amorphous InGaZnO4 surface with 6.9 OH groups per nm², band of the Ga-O stretch of OH bonded to Ga (mixed with the bend of OH bonded to two Zn; the lower in wavenumber of 2 such; one mode per cell) at the reacting site before the step O-HfCl3* + H2O → O-HfCl2(OH)* + HCl (earlier: HfCl4 binds at O-H and loses Cl as HCl), 1.2 nm² cell by rev-vdW-DF2 (remark: one small patch, and a learned potential made the glass; other bonds also changed, which the equation doesn't show) → average length of the stretching bonds 1.831 Å
wurtzite CdSe (space group P6_3mc), Pd(i) center by HSE (remark: a lower state may be missing; this method missed its lab check on levels) → free-to-bound emission linewidth at 300 K (electron capture in charge state +1) 0.31 eV
water-induced Si–O bond scission in aqueous Si(OH)2F-OSi(OH)3 (a molecular model of SiO2), 2 further explicit waters, in pure water, associative path by ωB97M-V/SMD//B3LYP-D4 (remark: this method missed its lab check) → G_rel of the product complex (25 °C, reference: infinitely separated reactants) 19.9 kJ/mol
volume diffusion of zinc in molybdenum by r²SCAN (remark: this method missed its lab check) → migration energy of the Zn–vacancy pair on Mo sites 1.48 eV
shorted metal-ferroelectric-metal structure of Pca2_1 HfO2(001) with Ti-terminated TiN(111) as top and bottom electrodes, 8 cation planes thick, rock-salt TiN strained to fit the film, abrupt single-domain model, polarization counted from cubic fluorite, with 1/2 O removed and 1/2 F added for each outermost cation at its top interface, polarized away from the top interface by HSE06 band edges on the r2SCAN+rVV10 line-up (remark: this method missed its lab check) → electron barrier height for polarization directed away from the interface 1.76 eV, Φn (P pointing toward the interface) 1.71 eV, p-type Schottky barrier with polarisation pointing away from the interface 4.38 eV, Φp (P pointing toward the interface) 4.43 eV
H2O adsorbed on Ru(10-15) precovered with 1.8 (EtCp) per nm², 1.69 nm² cell by rev-vdW-DF2 → shortest O–Ru bond length between adsorbate and surface 2.31 Å, length of the longest O-H bond within the adsorbed species 0.99 Å
vapor-phase oxidative addition (OA) step RuCl4 + HCl → RuHCl5 by ωB97X-D3(BJ) (remark: a ground state's spin is unsure; spin-contaminated; a species has a lower, rearranged form) → entropy of reaction at 298 K and 1 bar -122.7 J/(mol K), zero-point energy correction to the reaction enthalpy 6.0 kJ/mol
CuAl2 (space group I4/mcm), vacancy-assisted Ca migration, on Al's site, paired with a vacancy of Al by RPBE on r2SCAN geometries (remark: not checked against measurements; an upper bound; activation energies built on it missed their lab check) → migration energy in the (110) plane 1.81 eV, Em (3D), upper bound 2.10 eV, energy of the highest solute–vacancy exchange transition state above the lowest-energy solute–vacancy pair 1.39 eV
amorphous In-Ga-Zn-O (In:Ga:Zn = 1:1:2), O atom (bonded to 1 In, 1 Ga and 2 Zn; 3.05 Å from the defect) at an O vacancy (charge +2; the missing O was bonded to 2 In, 1 Ga and 1 Zn; nearest metals In at 2.3 Å, Zn at 2.5 Å, Ga at 2.8 Å, In at 2.8 Å and Ga at 3.0 Å) by LAK on r2SCAN geometries (remark: such values missed their lab check; a learned potential made the glass; the sign means little, as η is near 1) → ¹⁷O QCC (C_Q) -4.02 MHz
the gas-phase oxidative addition CuCp + SiH4 → CuH(SiH3)Cp by transition-state theory with Eckart tunneling on CCSD(T)//ωB97X-D3(BJ) (remark: the same calculation in ωB97M-V missed its lab check on rates; a large T1 diagnostic; part of the path wasn't followed, so the barrier may be higher; needs a change of spin, so may be far slower; may be far slower at low pressure; a path in another spin may be far faster; its basis overbinds saddles with such heavy atoms, so the barrier is probably too low) → log10 of the high-pressure rate constant k∞ (cm³ molecule⁻¹ s⁻¹) on the triplet potential energy surface at T = 100 °C -40.8, log10 of the high-pressure rate constant k∞ (cm³ molecule⁻¹ s⁻¹) on the triplet potential energy surface at T = 200 °C -34.5, log10 of the high-pressure rate constant k∞ (cm³ molecule⁻¹ s⁻¹) on the triplet potential energy surface at T = 300 °C -30.4, log10 of the high-pressure rate constant k∞ (cm³ molecule⁻¹ s⁻¹) on the triplet potential energy surface at T = 400 °C -27.4
hydroxylated (0001) slab of hexagonal La2O3 (OH coverage: 10.0 nm⁻²), O atom (bonded to C; accepting 3 H bonds from O) of intact adsorbed hexafluoroacetylacetone (enol), coverage 0.83 per nm² by HSE06 ΔSCF on r2SCAN+rVV10 geometries (remark: not checked against measurements; one of several forms of this termination; the surface is metastable, as it has a lower form; a bond of the surface opens; a little less sure, as it converged slowly) → O 1s binding energy shift with respect to O bonded to C in Hhfac vapor -4.32 eV
NH2/H-terminated AlN(10-10) (one NH2 per surface Al, one H per surface N), etch step *Al + *NH + HF(g) + NH3(g) → *Al-F + *NH-H + NH3(g) (HF splitting its H-F bond over Al and NH, with NH3 as the proton's relay), 0.93 nm² cell by RPBE//r2SCAN+rVV10 (remark: not checked against measurements; other bonds change too) → overall reaction energy (isolated reactants to isolated products) -0.13 eV, reaction energy before product desorption (relative to isolated reactants) -0.34 eV, desorption energy E_des of the volatile product 0.22 eV